orthorhombic SnNiSrAs (Cmcm) / r2SCAN / Im ε_inter at ħω = 0.5 eV: 38 / Im ε_inter at ħω = 0.75 eV: 35 / Im ε_inter at ħω = 1 eV: 33 / Im ε_inter at ħω = 1.25 eV: 18 / Im ε_inter at ħω = 1.5 eV: 18 / Im ε_inter at ħω = 2 eV: 15
cubic Ag4SO4Te (P2_13) / r2SCAN / average atomic basin volume of silver from Bader analysis: 19.0 Å3 / average atomic basin volume of tellurium from Bader analysis: 29.8 Å3 / average atomic basin volume of sulfur from Bader analysis: 3.6 Å3 / average atomic basin volume of oxygen from Bader analysis: 14.4 Å3
monoclinic NpTlNaS3 (P2_1/m) / HSE06 / calculated band gap E_g: 1.71 eV
triclinic Li3V2O10P2 (P-1) / r²SCAN+U / m_h* along c: 0.60 m_e / effective mass of holes at 15° to the bc-plane normal: 16 m_e